Calculated properties

rev-vdW-DF2//r2SCAN+rVV10 run on clean Si(001)-(2×1) under −3.0% biaxial strain, reaction SiH2Cl2(g) → SiHCl2* + H* (dissociative adsorption) at the two atoms of one dimer (bare Si and bare Si), 2.22 nm² cell (remark: r2SCAN+rVV10 missed its lab check on barriers) finished: barrier height referenced to the adsorbed state = 0.35 eV, transition-state energy relative to the separated reactants = -0.12 eV, reverse activation barrier Ea(rev) = 2.01 eV, Ea,overall (largest energy increase from any state to a later one) = 0.35 eV
HSE06 hybrid DFT run on an O vacancy with added Cl near the interface of amorphous Al2O3 on amorphous InGaZnO4, 1.5 Å into the amorphous InGaZnO4 from interface 1 (remark: one site in one model; the carrier is trapped on other atoms nearby; not checked against measurements) finished: binding energy Eb referenced to an isolated Cl atom, positive for a bound state, with the defect charge unchanged at +1 = 3.66 eV
r2SCAN meta-GGA run on low-density non-crystalline InGaZnO4 (mass density 4.75 g/cm³), O atom (bonded to 2 In, 1 Ga and 1 Zn; 3.82 Å from the defect) at interstitial H (charge +1; as a hydroxyl; nearest metals Zn at 2.6 Å, In at 2.6 Å, In at 2.7 Å, Ga at 3.3 Å and Ga at 3.6 Å) (remark: not checked against measurements; a learned potential made the glass; includes a lasting rearrangement of the glass; without the cell's charged background, about 0.2 eV higher per unit of positive charge; with the core hole its sign may differ) finished: initial-state O 1s binding energy relative to the average for oxygen in the defect-free film = 0.35 eV, change in the atom's initial-state O 1s binding energy on introducing the defect = 0.12 eV
collision theory for hard spheres 5 Å across run on gas-phase protolysis Hf(N(CH3)2)4 + HCl → Hf(N(CH3)2)3Cl + HN(CH3)2 (remark: not checked against measurements; no saddle was found, and the real rate may be far lower) finished: upper bound on log10 k_HPL at 100 °C (k in cm³/molecule/s) = -9.4, upper bound on log10 k_HPL at 200 °C (k in cm³/molecule/s) = -9.4, upper bound on log10 k_HPL at 300 °C (k in cm³/molecule/s) = -9.3, upper bound on log10 k_HPL at 400 °C (k in cm³/molecule/s) = -9.3
r2SCAN ΔSCF on r2SCAN+rVV10 geometries run on bare Ru(0001), surface Ru atom (bonded to 9 Ru, and to Cl of the adsorbate; level with the adsorbate-free surface's top heavy atom; one of 4 alike) beside intact adsorbed MoO2Cl2, coverage 0.99 per nm² (remark: its lab check passed, but had no case like this; partly dissociated, with a bond stretched by over 18%; at best metastable, as a reacted form is lower) finished: ruthenium 3d5/2 electron binding energy below the Fermi level after calibration against a single experimental peak = 279.67 eV, Ru 3d5/2 BE shift from the substrate signal = -0.33 eV, initial-state contribution to the Ru 3d5/2 core-level shift relative to the substrate peak = -0.27 eV, final-state (screening) contribution to the Ru 3d5/2 binding energy shift from the substrate line = -0.06 eV
PBEsol + transition-state theory with r2SCAN vibrations run on RuAl (space group Pm-3m), Ru-Al divacancy (remark: the same calculation in r2SCAN missed its lab check on diffusion in compounds; its lowest form is 2 × Ru vacancy plus Ru on Al's site; a lower path may exist; uses lower magnetic states in which it wasn't relaxed; an unusually large prefactor, for which the harmonic approximation is untested) finished: log₁₀ of the defect's own diffusivity (cm²/s, not multiplied by defect concentration) at 300 °C = -21.2
r2SCAN+rVV10 with spin–orbit coupling run on SH at an tellurium site in freestanding monolayer 2H-MoTe2 (remark: such values missed their lab check) finished: double acceptor level (-/2-) above Ev = 1.68 eV, double acceptor level (-/2-) below Ec = -0.64 eV, absolute (-1/-2) transition level (vacuum level = 0) = -3.26 eV
r2SCAN+rVV10 run on a 5-layer stack of MoS2 in AbA CaC AbA BaB AbA stacking, sites lettered from the bottom, anions in capitals (remark: not checked against measurements) finished: conduction band edge at K with respect to the vacuum level above the slab = -4.444 eV, layer-resolved CBM weight (layer 1, numbered bottom to top) = 0.00 %, layer-resolved CBM weight (layer 2, numbered bottom to top) = 100 %, layer-resolved CBM weight (layer 3, numbered bottom to top) = 0.00 %, layer-resolved CBM weight (layer 4, numbered bottom to top) = 0.00 %, layer-resolved CBM weight (layer 5, numbered bottom to top) = 0.00 %
PBEsol on rescaled r2SCAN geometries run on MoSi2 (space group I4/mmm), free-standing [110] nanowire (d = 0.95 nm), 24 atoms per repeat, as Mo8Si16 (remark: this method missed its lab check on elements' work functions; partly reconstructed from the ideal cut) finished: WF = 4.43 eV
r2SCAN+rVV10//rev-vdW-DF2 run on reaction Ni(tmeda)Cl* → Ni(tmeda)* + Cl* on Ni-terminated δ-Ni2Si(100) (axes b < a < c), tmeda: tetramethylethylenediamine (remark: this method puts whole depositions too far uphill) finished: reaction energy relative to isolated adsorbed species, without coadsorbate interactions = -0.38 eV
optB88-vdW//rev-vdW-DF2 run on EtCp adsorbed on Al/Ni-terminated NiAl(110) (remark: the same calculation in rev-vdW-DF2 missed its lab check) finished: formation energy referenced to gas-phase CH4 and H2 = 6.51 eV
r2SCAN+rVV10//rev-vdW-DF2 run on surface reaction MoI2_ads → MoI_ads + I_ads on single-crystal Mo(111) (remark: the same calculation in rev-vdW-DF2 missed its lab check) finished: activation barrier relative to the adsorbed reactant = 0.44 eV
HSE06 hybrid DFT run on three-coordinated Si defect (2 × N, 1 × O neighbors) near the interface of Si(001) with Si2N2O, 3.4 Å into the amorphous Si2N2O from interface 2 (remark: one site in one model; one charge is only metastable; this method missed its lab check) finished: configuration-coordinate difference ΔQ between the 0 and -1 charge states = 6.0 amu^½ Å
transition-state theory on HSE06-D3(BJ)//r2SCAN+rVV10 run on Ge(100)-(2×1):H with one H per dimer atom, reaction Ge-H* + BCl3 → Ge-Cl* + BHCl2, 1.28 nm² cell, gas at 10 Pa (remark: r2SCAN+rVV10 missed its lab check on sticking probabilities) finished: Arrhenius parameter Ea for the rate constant from the adsorbed state at 250 °C = 0.47 eV, log10 of the rate constant from the adsorbed state in s⁻¹ at 250 °C = 8.1, log10 of the rate constant of the reverse reaction in s⁻¹ at 250 °C = 7.4, log10 of the reactive sticking coefficient at 250 °C = -5.1
r2SCAN with HSE06 band edges run on zinc-blende BP (space group F-43m), As-on-B substitution (As_{B}) finished: double donor level (2+/+) above Ev = 0.98 eV, double donor level (2+/+) below Ec = 0.98 eV, donor level (+/0) above Ev = 1.48 eV, donor level (+/0) below Ec = 0.48 eV
r2SCAN + Landauer transport run on Cl substituting for Al at the (112)[1-10] symmetric tilt grain boundary in θ-CuAl2, 1.21 solute atoms per nm² (remark: this method missed its lab check on pure metals' clean boundaries; may include another fault beside the boundary; a lower structure may exist; may not be converged) finished: additional specific resistance due to the solute = 0.218 fΩ m², Sharvin-corrected specific resistance = 0.806 fΩ m², mean probability of electron backscattering at the interface = 44.5 %, Landauer conductance per unit area = 0.5522 ×10¹⁵ S/m²
r2SCAN with a full core hole run on a-InGaZnO (In:Ga:Zn = 3:1:2), O atom (neighbours Zn at 1.96 Å (which has 4 O), Zn at 2.05 Å (4 O), In at 2.11 Å (5 O), In at 2.31 Å (6 O)), defect-free, quenched sample 1, 1 eV broadening, energy scale calibrated to ZnO's measured peak (remark: not checked against measurements; a learned potential made the glass) finished: X-ray absorption cross-section σ at O K-edge peak 1 of 4 = 0.91 Mb, O K-edge absorption cross section at the 2nd of 4 peaks = 0.73 Mb, σ_abs at the 3rd of 4 O K-edge peaks = 0.63 Mb, O K-edge absorption cross section at the 4th of 4 peaks = 0.41 Mb
r2SCAN meta-GGA run on a-InGaZnO (In:Ga:Zn = 4:1:1), In atom (bonded to 6 O; 3.66 Å from the defect) at an O vacancy holding one H (charge -1; as H on metal; the missing O was bonded to 3 In and 1 Zn; nearest metals Zn at 1.6 Å, In at 2.1 Å, In at 2.2 Å, In at 3.6 Å and In at 3.7 Å) (remark: such values missed their lab check, which had only other elements; a learned potential made the glass; it may ionize in a larger cell; metals trap two of the electrons, and in HSE06 such forms are almost never as stable as charge +1; includes a lasting rearrangement of the glass; the sign means little, as η is near 1) finished: C_Q (e²qQ/h) of ¹¹⁵In = 141 MHz, quadrupole asymmetry parameter η = 1
r2SCAN+rVV10 run on Ru single atom + V_S(top) in free-standing 1H-WS2 monolayer, where it lands from above finished: Bader charge of Ru = 0.05 e, μ_Ru (Hirshfeld) = 1.81 Bohr magnetons, net spin moment = 2 Bohr magnetons, nearest-neighbour Ru–W distance = 2.63 Å
RPBE run on bcc W, diffusion of the Ru_{W}-V_{W} complex, path: the lowest for long-range travel (remark: the same calculation in PBEsol missed its lab check) finished: lowest principal value of the elastic dipole difference, saddle point minus orientation-averaged ground state (positive = expansive) = -4.1 eV, ΔP2 (ΔP1 ≤ ΔP2 ≤ ΔP3), principal values of the saddle-point elastic dipole minus the orientation-averaged ground-state dipole, positive = expansive = 3.4 eV, highest principal value of the activation elastic dipole tensor (saddle point minus orientation-averaged ground state, positive for expansion) = 3.5 eV
transition-state theory on HSE06-D3(BJ)//r2SCAN+rVV10 run on amorphous SiO2 with 4.1 OH per nm², reaction O-H* + Ru(tmm)(CO)3 → O-Ru(CO)3(tmm·H)* (Ru(tmm)(CO)3 = tricarbonyl(trimethylenemethane)ruthenium) at a full inhibitor layer of butanoic acid (bound by nPrCOOH + OH* → C4H7O2* + H2O; 3.4 per nm²), less one molecule per cell,, 1.45 nm² cell, gas at 10 Pa (remark: not checked against measurements; an unconfirmed saddle; one patch of a glass that a learned potential made; the product can fall back, so it assumes a further step that takes 1 s; the slab has a lower form; with estimated vibrations) finished: log₁₀ of the net reaction rate per surface site (s⁻¹) at 150 °C, side reactions ignored = -7.7, log₁₀ of the net reaction rate per surface site (s⁻¹) at 250 °C, side reactions ignored = -9.0, log₁₀ of the net reaction rate per surface site (s⁻¹) at 350 °C, side reactions ignored = -9.8
r2SCAN+rVV10 run on AbA–BcB stacking of bilayer WSSe with its S-W-Se sheets in S-to-S contact, sites lettered from the bottom, anions in capitals, in an applied vertical field D/ε0, positive upward, atoms held fixed (remark: not checked against measurements) finished: electronic polarizability per area α⊥/ε_0 (from the slope of the potential step versus applied field) = 10.65 Å
HSE06 ΔSCF on r2SCAN geometries run on a-InGaZnO (In:Ga:Zn = 1:3:6), Ga atom (with a share of the trapped electrons; neighbours O at 1.82, 1.87 and 1.93 Å; nearest metal Ga at 2.34 Å; 4.9 Å from the defect) at interstitial H (charge -1; as a hydroxyl; nearest metals Ga at 2.4 Å, Zn at 2.5 Å, Zn at 2.6 Å, Zn at 2.7 Å and Ga at 2.9 Å) (remark: not checked against measurements; a learned potential made the glass; metals trap two of the electrons, and in HSE06 such forms are almost never as stable as charge +1; includes a lasting rearrangement of the glass; without the cell's charged background, about 0.2 eV higher per unit of positive charge) finished: Ga 2p core-level binding energy shift relative to the Ga average in the defect-free film = -0.54 eV
PW6B95-D3(BJ)//ωB97X-D3(BJ) run on the gas-phase abstraction Ru(PhEt)(chd) + OH → Ru(cyclo[CH2CHCHCHCHCH])(PhEt) + H2O, PhEt: ethylbenzene, chd: 1,3-cyclohexadiene (remark: the same calculation in ωB97M-V missed its lab check on activation energies; part of the path wasn't followed, so the barrier may be higher) finished: H(TS) − H(separated reactants) at 298 K on the doublet (S = 1/2) surface = -63.6 kJ mol⁻¹
r2SCAN+rVV10 run on hydroxylated α-Al2O3(0001) surface with 15.3 bridging OH groups per nm², loss peak (mostly the O-H stretch of hydrogen-bonded OH bonded to two Al and Hf; the lower in wavenumber of 2 such) in the infrared difference spectrum (after less before, reacting groups only, field normal to the surface, 20 cm-1 line width) of the step O-H* + O-HfCl3* → (O)2HfCl2* + HCl (earlier: HfCl4 binds at O-H and loses Cl as HCl), 1.4 nm² cell (remark: not checked against measurements; the product may have lower forms) finished: IR intensity loss per cell (equivalent single line of the same peak height) = 3.6 km/mol
RPBE run on pseudomorphic Rh on W(100) (remark: the same calculation in r2SCAN+rVV10 missed its lab check on wetting) finished: wetting energy per atom for monolayer 1 (relative to unstrained bulk metal, negative if wetting is favorable) = -1.30 eV, formation energy per atom of monolayer 2 relative to the unstrained bulk metal = 0.31 eV, formation energy per atom of monolayer 3 relative to the unstrained bulk metal = 0.25 eV, first-monolayer wetting energy per unit area relative to the bulk metal (negative = wetting) = -2.04 J/m², binding energy per atom of the first monolayer relative to free atoms (positive = bound) = 6.29 eV, E_buried − E_overlayer per film atom, for the first monolayer under the top substrate layer = 1.79 eV
r2SCAN meta-GGA run on zb-Al0.75Sc0.25N supercell whose cation sublattice is 4.17% zinc and whose anion sublattice is 4.17% oxygen, stress-free, one quasi-random Al34Sc12Zn2N46O2 cell (remark: not checked against measurements) finished: a-axis lattice constant = 4.502 Å
binary-encounter-Bethe (BEB) theory on Hartree-Fock orbitals with an ωB97M-V threshold run on gaseous PH2(iPr), name: isopropylphosphine (remark: not checked against measurements) finished: electron-impact total ionization cross section (TICS) at 70 eV = 12.4 Å², electron-impact total ionization cross section (TICS) at 100 eV = 11.9 Å², electron-impact total ionization cross section (TICS) at 200 eV = 9.16 Å², electron-impact total ionization cross section (TICS) at 500 eV = 5.26 Å², electron-impact total ionization cross section (TICS) at 1000 eV = 3.16 Å²
scalar-relativistic PBE0 run on isolated neutral Zn–Ag atom pair, lowest electronic state found, relative to the separate atoms (remark: not checked against measurements) finished: interaction energy at a separation of 1.3 Å = 40.41 eV, interaction energy at a separation of 1.4 Å = 25.54 eV, interaction energy at a separation of 1.5 Å = 16.09 eV, interaction energy at a separation of 1.6 Å = 10.03 eV, interaction energy at a separation of 1.8 Å = 3.612 eV, interaction energy at a separation of 2 Å = 0.969 eV
r2SCAN ΔSCF run on monoclinic HfO2(010) between TiN(001) electrodes with 3.7 more O per nm², Ti atom (bonded to 5 N at 2.03 to 2.13 Å and 1 O at 2.14 Å; bonded to the added O; 2.2 Å into the electrode from the electrode's outer plane) at interstitial O (2.3 Å into the electrode from the electrode's outer plane) in a stack (remark: atoms' shifts narrowly missed their lab check; one small model of the interface; includes a wider rearrangement of the stack; atoms move off their sites) finished: Ti 2p CLS vs. the same atom with the defect absent = 0.13 eV
HSE06 on r2SCAN+rVV10 geometries run on iron-doped ZrO2 in the polar Pca2_1 phase, Fe on 6.25% of cation sites with compensating V_O on 1.56% of O sites, stress-free, one quasi-random Zr30Fe2O63 cell (remark: not checked against measurements) finished: calculated VBM–CBM gap (counting any defect levels) = 3.99 eV
HSE06 on r2SCAN geometries run on amorphous In-Ga mixed oxide with a molar In-to-Ga ratio of 1:1, O atom (bonded to 3 Ga at 1.83 to 1.94 Å), defect-free, quenched sample 2 (remark: such values missed their lab check; a learned potential made the glass) finished: NQCC C_Q for ¹⁷O = 5.59 MHz